Computed values

Y2IrO6 [P21/c], neutral O vacancy; DFT-r2SCAN; change of the net moment by a vacancy: 2.59 μB
Hf4O [Cmce]; DFT-r2SCAN; energy of formation: -1.18 eV/atom